Simulation summary

Within B3LYP-D4/C-PCM with no outer waters, C3H6NO2⁻(aq) (singlet; ligand, in any protonation state: L-alaninate) is found to have a distance from the most positive H to its bonded N atom of 1.022 Å and a vibrational ZPE of 247.6 kJ mol⁻¹. aqueous H2NSO3⁻ (singlet; ligand, in any protonation state: sulfamate) was studied in B3LYP-D4/C-PCM with no outer waters, where its distance from the most positive H to its bonded N atom equals 1.023 Å and its vibrational ZPE equals 103.3 kJ mol⁻¹. Within B3LYP-D4/C-PCM with no outer waters, C10H9N2⁺ in water (singlet, protonated at ring N; ligand, in any protonation state: 2,2′-bipyridine) is found to have a distance from the most positive H to its bonded N atom of 1.029 Å and a vibrational ZPE of 450.9 kJ mol⁻¹. the neutral complex [Cu(C7H6N2)(OH)] in water (linear, singlet, ligand bound by 1 ring N, protonated at ring N; ligand, in any protonation state: benzimidazole) was studied in B3LYP-D4/C-PCM with no outer waters, where its distance from the most positive H to its bonded N atom equals 1.018 Å, its vibrational ZPE equals 348.2 kJ mol⁻¹ and its number of atoms coordinated to Cu equals 2. Within B3LYP-D4/C-PCM with no outer waters, the neutral complex [MoO2(C2H4NO2)(C2H5NO2)(OH)] in water (distorted octahedral, singlet, ligand bound by 1 amine N and 2 carboxyl O, protonated at amine N; ligand, in any protonation state: glycinate) is found to have a distance from the most positive H to its bonded N atom of 1.029 Å, a vibrational ZPE of 456.8 kJ mol⁻¹ and a number of atoms coordinated to Mo of 6. aqueous [Hg(NH3)4]²⁺ (tetrahedral, singlet) was studied in B3LYP-D4/C-PCM with no outer waters, where its distance from the most positive H to its bonded N atom equals 1.023 Å, its vibrational ZPE equals 395.3 kJ mol⁻¹, its ν_sym(Hg–ligand) in the harmonic approximation equals 359 cm^-1 and its number of atoms coordinated to Hg equals 4. Within B3LYP-D4/C-PCM with no outer waters, aqueous C6H7NO6²⁻ (singlet, protonated at amine N; ligand, in any protonation state: nitrilotriacetate) is found to have a distance from the most positive H to its bonded N atom of 1.037 Å and a vibrational ZPE of 372.4 kJ mol⁻¹. aqueous NH2O⁻ (singlet; ligand, in any protonation state: hydroxylamine) was studied in B3LYP-D4/C-PCM with no outer waters, where its distance from the most positive H to its bonded N atom equals 1.028 Å and its vibrational ZPE equals 69.8 kJ mol⁻¹. Within B3LYP-D4/C-PCM with no outer waters, the aqueous [Co(NH3)6]²⁺ ion (geometry: octahedral, multiplicity: 4) is found to have a distance from the most positive H to its bonded N atom of 1.023 Å, a vibrational ZPE of 593.6 kJ mol⁻¹, a ν_sym(Co–ligand) in the harmonic approximation of 336 cm^-1 and a number of atoms coordinated to Co of 6. Within B3LYP-D4/C-PCM with no outer waters, C4H5NO4²⁻(aq) (singlet; ligand, in any protonation state: iminodiacetate) is found to have a distance from the most positive H to its bonded N atom of 1.020 Å and a vibrational ZPE of 255.0 kJ mol⁻¹.